First-principles data

According to r2SCAN+U, WCrGaO$_{6}$ (space group P4$_{2}$nm, no. 102) (at 300 kelvin) has a lattice thermal conductivity (κ$_{l}$) along [100] of 12 W/mK, a lattice thermal conductivity along [010] of 12 W/mK and a κ$_{L}$ along c of 10 W/mK.